Compound; System; Method; Remark; Result
an O vacancy near the interface of Al2O3 on In0.5Ga0.5As(110); 4.2 Å into the amorphous Al2O3 from interface 2, the lower (110) face of In0.5Ga0.5As against Al2O3, at a site bonded to 3 Al; TASK; "one site in one model; includes a wider rearrangement of the stack; a lower structure may be missing; the same calculation in HSE06 missed its lab check"; energy of the +2/0 transition level relative to the valence-band edge of In0.5Ga0.5As 0.66 eV
As on Ga's site near the interface of pseudomorphic In0.5Ga0.5As on InP(001); 2.3 Å into the In0.5Ga0.5As from interface 1, at a site bonded to 4 As; DFT-HSE06; "one site in one model; this method missed its lab check"; "energy of the +2/+1 transition level relative to the valence-band edge of In0.5Ga0.5As 0.17 eV; conduction band minimum of In0.5Ga0.5As minus the (+2/+1) charge transition level 0.35 eV; energy of the +2/+1 transition level relative to the valence-band edge of InP 0.63 eV; conduction band minimum of InP minus the (+2/+1) charge transition level 0.69 eV; energy of the +1/0 transition level relative to the valence-band edge of In0.5Ga0.5As 0.46 eV; conduction band minimum of In0.5Ga0.5As minus the (+1/0) charge transition level 0.05 eV"